## melt-quenched amorphous InGaZnO4 (quench rate 270 K/ps), O atom (bonded to 2 In, 1 Ga and 1 Zn; 2.66 Å from the defect) at an O vacancy holding two H (charge 0; as two H on metals; the missing O was bonded to 2 Ga and 1 Zn; nearest metals Zn at 1.8 Å, Ga at 2.0 Å, Ga at 2.2 Å, In at 3.6 Å and Zn at 3.7 Å)
LAK on r²SCAN geometries results
remark: such values missed their lab check; a learned potential made the glass; includes a lasting rearrangement of the glass; the sign means little, as η is near 1
¹⁷O quadrupolar coupling constant C_Q: -2.17 MHz